DFT (PBEsol) gives Mn2FeCo (space group Immm) (+2.4% biaxial strain in the (001) plane, other dimensions held) (remark: doubtful) a density of states within about 0.2 eV of the Fermi level of 1.333 states/eV per atom, a mean Fermi velocity of 2.281 10⁵ m/s, a largest spin moment on one atom of 2.177 μB and an energy relative to the unstrained cell of 18.83 meV/atom.

GFN1-xTB (tight binding) gives B6P5N (space group Cm) (+1.5% shear deformation between [100] and [010]) a hole mass (harmonic mean over directions) of 0.305 m_e, an energy relative to the unstrained cell of 1.213 meV/atom and a shear stress of 2.399 GPa.

HSE06@PBE gives a nanosheet of BiSbTe3 (in-plane strain: +1%, biaxial) (remark: doubtful) an ionization potential of 5.37 eV.

PET-OMat-S (machine-learned potential) predicts that MnNiAl (space group P6_3/mmc) (+2% [1-100] uniaxial strain) has a volume of 12.6 Å³ per atom.

DFT (PBEsol) gives NiMo (space group P4/mmm) (at the lattice parameters of NiCu) a net moment of 0.00 μB per atom.

DFT (PBEsol) gives LaLuY2O6 (space group Pm) a mean electron mass of 1.11 electron masses.

HSE06@PBE predicts that hexagonal lanthanum(III) oxide (-2% [0001] uniaxial strain) has a computed band gap of 5.69 eV. In experiments on unstrained La2O3 (P-3m1), the band gap is 6.0 eV (approximate).

SevenNet-0 (machine-learned potential) predicts that Sc2Al2C2Sn (space group R3m) has a volume of 17.4 Å³ per atom.

PBE+U gives KLiMnF4 (space group P6_3) a volume of 18.2 Å³ per atom.

PBE+D3 gives AuSbSSe (space group R3m) a bulk modulus of 46 GPa.

DFT-LDA predicts that Sc2PbSnO6 (space group R-3) has a lowest optical phonon at the zone centre (negative if imaginary) of 64.28 cm⁻¹.

PBE0@PBE predicts that SrMg2Sb2 (space group P-3m1) has a computed band gap of 2.20 eV.

DFT (PBEsol) gives SnSiO4 (space group P2) (uniaxially strained by -4.5% along [010], zero transverse strain) a mean electron mass of 0.44 electron masses.

WC gives Al2RuFeO6 (space group R3) (remark: doubtful: the average over energy may be far from the value at the Fermi level itself, and can even change the other way) a density of states within about 0.2 eV of the Fermi level of 0.724 states/eV per atom and a spin polarisation near the Fermi level of -9.05 %.

PET-OMAD-S (machine-learned potential) predicts that In2ScAlN4 (space group Pm) (under biaxial strain of +3% in the (100) plane) has an energy relative to the unstrained cell of 20.77 meV/atom and a mean in-plane stress, positive in tension of 7.736 GPa.

PET-OMat-S (machine-learned potential) predicts that Zr6FeTe2 (space group P-62m) (under biaxial strain of -3% in the (0001) plane) has a volume of 20.8 Å³ per atom.

DFT (PBEsol) gives SrMgGe (space group F-43m) (remark: without LO-TO splitting) a top optical phonon of 198 cm⁻¹.

GLLB-SC gives O3-lithium cobaltate (under biaxial strain of -0.5% in the (11-20) plane) (remark: doubtful) a hole mass (harmonic mean over directions) of 4.045 m_e.

DFT (PBE) gives Mn4ZnO8 (space group C2/m) (+0.8% biaxial strain in the (001) plane) a longest distance from O to its first shell of neighbours of 2.199 Å and a strain normal to the (001) plane of -0.591 %.

DFT (PBEsol) predicts that Mn2SSe (space group C2/m) (remark: doubtful: the gap is so narrow that the bands may be inverted) has a mean electron mass of 0.79 electron masses.

AM05 predicts that rutile-type zirconium oxide (remark: doubtful: it includes the strain energy of another functional's geometry) has an energy of formation of -3.32 eV per atom. In experiments on ZrO2 (phase not stated), the formation enthalpy is -1097 kJ/mol (298 K).

DFT (PBEsol) predicts that Ga3Al2Sb5 (space group Imm2) has an energy of formation of -0.11 eV per atom.

DFT (PBEsol) gives rock-salt NaBr (space group Fm-3m) a static permittivity of 6.5. Experiment gives NaBr (Fm-3m) a static permittivity of 6.4 (table mostly at 300 K).

HSE06@PBE gives CsRbAl2BrCl5 (space group Imm2) a computed band gap of 2.31 eV.